{"formula": "La2Rh2Au", "sg": "Cmmm", "case": "neutral Au vacancy, 25-atom cell, from the pure elements", "xc": "BEEF-vdW", "remark": "doubtful: it includes the strain energy of another functional's geometry", "defect formation energy [eV]": 2.0}
{"formula": "La2Rh3ZnGe4", "sg": "P-4m2", "case": "neutral Zn-on-Rh antisite (4-fold site), 30-atom cell, from the pure elements", "xc": "optB88-vdW", "remark": "doubtful: it includes the strain energy of another functional's geometry", "defect formation energy [eV]": 0.3}
{"formula": "trigonal In4N3P", "sg": "P3m1", "case": "neutral In vacancy (site 4 of 4), 32-site supercell, all Δμ = 0 relative to the elemental phases", "xc": "r2SCAN meta-GGA", "defect formation energy [eV]": 5.0}
{"formula": "tetragonal Ti2NbCN2", "sg": "I4mm", "case": "neutral Ti vacancy (next to 1 C and 5 N), 54-site supercell, all Δμ = 0 relative to the elemental phases", "xc": "HSE06 hybrid DFT", "remark": "doubtful: it includes the strain energy of another functional's geometry", "defect formation energy [eV]": 3.9}
{"formula": "orthorhombic Si2CGe", "sg": "Pmc21", "case": "neutral Si vacancy (site 4 of 4), 32-site supercell, all Δμ = 0 relative to the elemental phases", "xc": "r2SCAN meta-GGA", "defect formation energy [eV]": 1.9}
{"formula": "orthorhombic intermetallic Mg2In5Bi", "sg": "Pbam", "case": "neutral Mg vacancy, 32-site supercell, all Δμ = 0 relative to the elemental phases", "xc": "r2SCAN meta-GGA", "defect formation energy [eV]": 0.2}
{"formula": "WCrB", "sg": "Immm", "case": "neutral W vacancy, 30-atom cell, from the pure elements", "xc": "GGA-PBEsol", "defect formation energy [eV]": 4.3}
{"formula": "cubic intermetallic TiRhCo4", "sg": "F-43m", "case": "neutral Co vacancy, 24-site supercell, all Δμ = 0 relative to the elemental phases", "xc": "optPBE-vdW", "remark": "doubtful", "defect formation energy [eV]": 1.1}